DFT results

cubic Mn3B7O13Br boracite / r2SCAN+U / nearest-neighbour bond length d(B–O): 1.43 angstrom / nearest-neighbour bond length d(Mn–O): 2.11 angstrom / nearest-neighbour bond length d(Mn–Br): 3.07 angstrom
La6Zn5In (Cmmm) / DFT (r2SCAN) / ħω_p (intraband, unscreened): 3.30 eV / lowest of the three principal unscreened plasma energies: 3.21 eV / lowest-energy plasmon: 11.69 eV / plasmonic quality factor −ε1/ε2 at 633 nm: 0.19 / opaque-surface solar absorptance α_sol: 38 % / daylight transmittance of a 10 nm film: 21 %
orthorhombic Cu3FeO6 (Cmmm, #65) / r2SCAN+U / ΔE to next VB (same spin): 0.16 eV
monoclinic Ti3CoPt (P21/m, #11) / DFT (r2SCAN) / magnitude of the spin contribution to the cobalt magnetic moment in the presence of SOC: 0.96 μ_B
C12H38CuN16O12 (P-1) / r2SCAN+rVV10 / electron occupation of the 2p subshell per nitrogen atom: 3.7 / nitrogen 2p band centre (filled states only, valence band top at zero): -5.72 eV / electron occupation of the 1s subshell per hydrogen atom: 0.5 / hydrogen 1s band centre (filled states only, valence band top at zero): -7.28 eV
Rb5InPb8 (R-3m) / r2SCAN shifted to the HSE06 gap with spin–orbit coupling / calculated absorption onset relative to the band gap: 0.00 eV / lowest photon energy with direct absorption coefficient α_dir ≥ 10 μm⁻¹: 0.65 eV / α_dir(589 nm): 51 per μm / ideal PCE at 0.5 μm absorber thickness (direct transitions only): 13.2 %
rhombohedral TiV3(PO4)6 (R3, #146) / r2SCAN+U / EFG tensor eigenvalue Vzz for Ti: 0.91 ×10²¹ V/m² / asymmetry parameter of the electric field gradient at Ti: 0.00 / absolute value of the nuclear quadrupole coupling constant of titanium: 5.41 MHz / max. NQR freq. (Ti): 1.16 MHz
hexagonal Ti2Cu3Si (P63/mmc, #194) / DFT (r2SCAN) / Ti 3d PDOS at EF (states/eV/Ti atom): 0.77 / Cu 3d PDOS at EF (states/eV/Cu atom): 0.097 / Si 3p PDOS at EF (states/eV/Si atom): 0.16